Crystal, Case, Method, Remark, Result
amorphous oxide with a metal composition of In:Ga:Zn = 1:2:1, "O atom (bonded to 1 In, 1 Ga and 2 Zn; 3.31 Å from the defect) at interstitial H (charge -1; as a hydroxyl; nearest metals Ga at 2.5 Å, In at 2.7 Å, In at 3.0 Å, Ga at 3.1 Å and Zn at 3.1 Å)", LAK on r2SCAN geometries, "such values missed their lab check; a learned potential made the glass; it may ionize in a larger cell; metals trap two of the electrons, and in HSE06 such forms are almost never as stable as charge +1", ¹⁷O C_Q 0.80 MHz
amorphous In-Ga-Zn oxide (In:Ga:Zn = 2:1:3), "O atom (of a hydroxyl; neighbours Zn at 1.94 Å (which has 4 O), Zn at 2.08 Å (4 O); H at 0.971 Å; 0.97 Å from the defect) at an O vacancy holding two H (charge +2; as one H on metal and a hydroxyl; the missing O was bonded to 4 In; nearest metals In at 2.2 Å, In at 2.2 Å, In at 2.5 Å, Zn at 3.0 Å and In at 3.1 Å)", HSE06 on r2SCAN geometries, such values missed their lab check; a learned potential made the glass; includes a lasting rearrangement of the glass, ¹⁷O C_Q -6.41 MHz; electric-field-gradient (EFG) asymmetry η 0.26
amorphous Ga2O3, "O atom (bonded to 3 Ga; 3.80 Å from the defect) at interstitial H (charge -1; as H on metal; nearest metals Ga at 1.7 Å, Ga at 1.8 Å, Ga at 2.6 Å, Ga at 2.9 Å and Ga at 3.2 Å)", HSE06 on r2SCAN geometries, "such values missed their lab check; a learned potential made the glass; usually not the lowest form at this charge; the sign means little, as η is near 1", ¹⁷O C_Q -5.16 MHz
amorphous In-Ga oxide (In:Ga = 1:5), "O atom (bonded to 3 Ga; 2.71 Å from the defect) at interstitial H (charge +1; as a hydroxyl; nearest metals Ga at 2.3 Å, Ga at 2.5 Å, Ga at 2.6 Å, Ga at 3.0 Å and Ga at 3.2 Å)", r²SCAN, such values missed their lab check; a learned potential made the glass, ¹⁷O C_Q 5.88 MHz; electric-field-gradient (EFG) asymmetry η 0.28
amorphous ternary oxide containing gallium and zinc in a mole ratio of 1 to 1, "O atom (bonded to 2 Ga and 1 Zn; 3.67 Å from the defect) at an O vacancy (charge +2; the missing O was bonded to 2 Ga and 1 Zn; nearest metals Zn at 2.0 Å, Ga at 2.2 Å, Ga at 2.9 Å, Zn at 3.3 Å and Ga at 3.5 Å)", HSE06 on r2SCAN geometries, such values missed their lab check; a learned potential made the glass, ¹⁷O C_Q -5.07 MHz
amorphous oxide with a metal composition of In:Ga:Zn = 2:1:2, "O atom (bonded to 2 In and 1 Ga; 3.19 Å from the defect) at an O vacancy holding one H (charge +1; as H on metal; the missing O was bonded to 1 In, 1 Ga and 1 Zn; nearest metals Ga at 1.9 Å, Zn at 2.2 Å, Zn at 2.7 Å, In at 3.0 Å and Ga at 3.7 Å)", r²SCAN, such values missed their lab check; a learned potential made the glass, ¹⁷O C_Q 5.76 MHz; electric-field-gradient (EFG) asymmetry η 0.33
amorphous In-Zn oxide (In:Zn = 5:1), "O atom (bonded to 4 In at 2.14 to 2.28 Å), defect-free, quenched sample 4", r2SCAN with semicore states, "such values missed their lab check; a learned potential made the glass; the sign means little, as η is near 1", ¹⁷O C_Q -1.59 MHz
amorphous ternary oxide containing gallium and zinc in a mole ratio of 5 to 1, "O atom (bonded to 3 Ga; 3.51 Å from the defect) at interstitial H (charge -1; as H on metal; nearest metals Zn at 1.6 Å, Ga at 1.7 Å, Ga at 3.0 Å, Ga at 3.1 Å and Ga at 3.6 Å)", r²SCAN, such values missed their lab check; a learned potential made the glass; usually not the lowest form at this charge, ¹⁷O C_Q 6.19 MHz; electric-field-gradient (EFG) asymmetry η 0.45
a-InGaZnO4 obtained at a quenching rate of 3 K ps⁻¹, "O atom (bonded to 3 Ga; to 2 Ga and 1 Zn without the defect; 1.46 Å from the defect) at an O vacancy (charge +2; the missing O was bonded to 3 Ga; nearest metals Ga at 1.6 Å, Ga at 2.1 Å, Ga at 2.7 Å, Ga at 2.7 Å and In at 3.2 Å)", r²SCAN, such values missed their lab check; a learned potential made the glass; includes a lasting rearrangement of the glass, ¹⁷O C_Q 5.39 MHz; electric-field-gradient (EFG) asymmetry η 0.43
amorphous In-Ga oxide (In:Ga = 1:1), "O atom (bonded to 1 In and 2 Ga; 3.00 Å from the defect) at an O vacancy with one H 3.2 Å away (charge -1; as H on metal; the missing O was bonded to 1 In and 2 Ga; the metals nearest to the vacant site are In at 1.7 Å, Ga at 1.7 Å, Ga at 2.2 Å, Ga at 2.6 Å and Ga at 3.5 Å)", HSE06 on r2SCAN geometries, "such values missed their lab check; a learned potential made the glass; metals trap two of the electrons, and in HSE06 such forms are almost never as stable as charge +1; includes a lasting rearrangement of the glass", ¹⁷O C_Q 5.97 MHz
amorphous In-Ga-Zn oxide (In:Ga:Zn = 1:3:6), "O atom (bonded to 4 Zn at 1.93 to 2.04 Å) (the higher in coupling of 2 such), defect-free, quenched sample 6", r2SCAN with semicore states, such values missed their lab check; a learned potential made the glass, ¹⁷O C_Q 2.00 MHz
amorphous In-Ga-Zn oxide (In:Ga:Zn = 2:3:1), "O atom (bonded to 3 In and 1 Zn at 2.01 to 2.26 Å), defect-free, quenched sample 3", LAK on r2SCAN geometries, such values missed their lab check; a learned potential made the glass, ¹⁷O C_Q -1.61 MHz
amorphous In-Zn oxide (In:Zn = 1:2), "O atom (bonded to 1 In and 3 Zn; to 4 Zn without the defect; 2.74 Å from the defect) at interstitial H (charge -1; as H on metal; nearest metals Zn at 1.6 Å, In at 2.2 Å, Zn at 2.4 Å, In at 3.1 Å and Zn at 3.1 Å)", LAK on r2SCAN geometries, such values missed their lab check; a learned potential made the glass; usually not the lowest form at this charge, ¹⁷O C_Q 3.18 MHz
amorphous In-Ga-Zn oxide (In:Ga:Zn = 5:1:3), "O atom (bonded to 2 In, 1 Ga and 1 Zn at 1.88 to 2.26 Å), defect-free, quenched sample 5", LAK on r2SCAN geometries, such values missed their lab check; a learned potential made the glass, ¹⁷O C_Q 3.25 MHz
amorphous In-Zn oxide (In:Zn = 2:1), "O atom (bonded to 4 In at 2.07 to 2.30 Å), defect-free, quenched sample 3", LAK on r2SCAN geometries, such values missed their lab check; a learned potential made the glass, ¹⁷O C_Q -2.50 MHz
amorphous In2O3, "O atom (bonded to 4 In at 2.12 to 2.45 Å), defect-free, quenched sample 5", r2SCAN with semicore states, such values missed their lab check; a learned potential made the glass, ¹⁷O C_Q -3.05 MHz
amorphous ternary oxide containing gallium and zinc in a mole ratio of 1 to 5, "O atom (bonded to 4 Zn; 3.05 Å from the defect) at an O vacancy (charge 0; the missing O was bonded to 5 Zn; nearest metals Zn at 1.9 Å, Zn at 2.0 Å, Zn at 2.1 Å, Zn at 2.4 Å and Zn at 2.6 Å)", r²SCAN, such values missed their lab check; a learned potential made the glass, ¹⁷O C_Q -2.69 MHz; electric-field-gradient (EFG) asymmetry η 0.72
amorphous In-Ga oxide (In:Ga = 2:1), "O atom (bonded to 3 In and 1 Ga at 1.89 to 2.49 Å), defect-free, quenched sample 7", LAK on r2SCAN geometries, such values missed their lab check; a learned potential made the glass, ¹⁷O C_Q -4.04 MHz
amorphous ternary oxide containing indium and gallium in a mole ratio of 1 to 2, "O atom (bonded to 3 Ga; 3.91 Å from the defect) at interstitial H (charge -1; as a hydroxyl; nearest metals Ga at 2.4 Å, In at 2.7 Å, Ga at 2.8 Å, Ga at 3.1 Å and Ga at 3.2 Å)", r²SCAN, "such values missed their lab check; a learned potential made the glass; metals trap two of the electrons, and in HSE06 such forms are almost never as stable as charge +1; includes a lasting rearrangement of the glass", ¹⁷O C_Q 6.61 MHz; electric-field-gradient (EFG) asymmetry η 0.17
amorphous In-Zn oxide (In:Zn = 1:3), "O atom (bonded to 1 In and 3 Zn; 2.94 Å from the defect) at interstitial H (charge -1; as H on metal; nearest metals In at 1.8 Å, Zn at 2.5 Å, Zn at 2.6 Å, Zn at 2.7 Å and Zn at 3.2 Å)", LAK on r2SCAN geometries, such values missed their lab check; a learned potential made the glass; usually not the lowest form at this charge, ¹⁷O C_Q -2.17 MHz
amorphous oxide with a metal composition of In:Ga:Zn = 1:4:1, "O atom (bonded to 3 Ga; 3.05 Å from the defect) at an O vacancy holding one H (charge -1; as H on metal; the missing O was bonded to 2 Ga; nearest metals Ga at 1.9 Å, Ga at 2.3 Å, Zn at 2.6 Å, Ga at 2.9 Å and Zn at 3.0 Å)", HSE06 on r2SCAN geometries, "such values missed their lab check; a learned potential made the glass; metals trap two of the electrons, and in HSE06 such forms are almost never as stable as charge +1; the sign means little, as η is near 1", ¹⁷O C_Q 3.43 MHz
amorphous oxide with a metal composition of In:Ga:Zn = 3:2:1, "O atom (bonded to 2 In and 1 Zn; to 3 In without the defect; 3.32 Å from the defect) at an O vacancy (charge 0; the missing O was bonded to 4 In; nearest metals In at 1.7 Å, In at 2.1 Å, In at 2.1 Å, In at 2.3 Å and Ga at 3.3 Å)", HSE06 on r2SCAN geometries, such values missed their lab check; a learned potential made the glass, ¹⁷O C_Q 5.63 MHz
amorphous oxide with a metal composition of In:Ga:Zn = 1:3:2, "O atom (bonded to 2 Ga and 1 Zn; 2.62 Å from the defect) at an O vacancy with one H 3.9 Å away (charge -1; as H on metal; the missing O was bonded to 2 Ga and 1 Zn; the metals nearest to the vacant site are Zn at 1.2 Å, Ga at 1.8 Å, Ga at 2.2 Å, Zn at 3.1 Å and Zn at 3.6 Å)", HSE06 on r2SCAN geometries, "such values missed their lab check; a learned potential made the glass; metals trap two of the electrons, and in HSE06 such forms are almost never as stable as charge +1; includes a lasting rearrangement of the glass", ¹⁷O C_Q 3.23 MHz
amorphous oxide with a metal composition of In:Ga:Zn = 2:1:1, "O atom (bonded to 3 Ga; 3.27 Å from the defect) at an O vacancy holding one H (charge -1; as H on metal; the missing O was bonded to 1 In, 1 Ga and 1 Zn; nearest metals Zn at 1.5 Å, Ga at 1.8 Å, In at 2.0 Å, Ga at 2.7 Å and Zn at 3.5 Å)", HSE06 on r2SCAN geometries, "such values missed their lab check; a learned potential made the glass; the structure isn't a minimum in HSE06; it may ionize in a larger cell; metals trap two of the electrons, and in HSE06 such forms are almost never as stable as charge +1", ¹⁷O C_Q 4.31 MHz